CrRh$_{2}$(0001) surface (space group P6$_{3}$/mmc), 19.1 Å film / HSE (remark: doubtful: it includes the strain energy of another functional's geometry) / surface energy 1.34 J/m²